| Formula | Case | Method | Remark | Result |
|---|---|---|---|---|
| amorphous SiO$_{2}$ surface bearing 4.1 OH groups per nm² | reaction O-H* + Ru(EtCp)(dmpd) → O-Ru(dmpd)* + EtCpH (Ru(EtCp)(dmpd) = (2,4-dimethylpentadienyl)(ethylcyclopentadienyl)ruthenium), 1.45 nm² cell, gas at 10 Pa | transition-state theory on ωB97M-V//r2SCAN+rVV10 | r2SCAN+rVV10 missed its lab check on sticking probabilities; an approximate top, which may be no true saddle; one patch of a glass that a learned potential made; the saddle may be that of another motion; the slab has a lower form; with estimated vibrations | log10(r$_{net}$ / s⁻¹) per site at 150 °C, competing reactions neglected -11.3; log10(r$_{net}$ / s⁻¹) per site at 250 °C, competing reactions neglected -8.1; log10(r$_{net}$ / s⁻¹) per site at 350 °C, competing reactions neglected -6.2; log10(r$_{net}$ / s⁻¹) per site at 450 °C, competing reactions neglected -4.9 |
| an isolated pair of neutral Li and I atoms | lowest electronic state found, relative to the separate atoms | scalar-relativistic LDA | not checked against measurements | energy relative to the separated atoms at R = 0.1 Å 10564.6 eV; energy relative to the separated atoms at R = 0.125 Å 7305.5 eV; energy relative to the separated atoms at R = 0.15 Å 5342.8 eV; energy relative to the separated atoms at R = 0.2 Å 3172.6 eV; energy relative to the separated atoms at R = 0.25 Å 2017.0 eV; energy relative to the separated atoms at R = 0.3 Å 1337.9 eV |
| the reaction Al(N(CH3)2)(Cp)* → Al(Cp)* + N(CH3)2* on Al-terminated Al3Ti(110) | - | r2SCAN+rVV10//rev-vdW-DF2 | this method puts whole depositions too far uphill | surface reaction energy ΔE, each adsorbate in its own cell 0.15 eV |
| a-MgSiO$_{3}$ | reaction Si-O + HF → Si-F + H-O of one molecule with one Si-O bond, at one 1.7 Å bond picked as typical, with the attacked Si bonded to 4 O, and the leaving O to 2 Si and 1 Mg at angles of 110° and 111° to the bond | rev-vdW-DF2 on r2SCAN+rVV10 geometries | the same calculation in r2SCAN+rVV10 missed its lab check on reaction energies; a learned potential made the glass; other bonds change too; the search is unsure in glasses with a metal; the search may have missed a lower form | reaction energy relative to the gas-phase molecule and the pristine glass (negative = exothermic) -0.88 eV |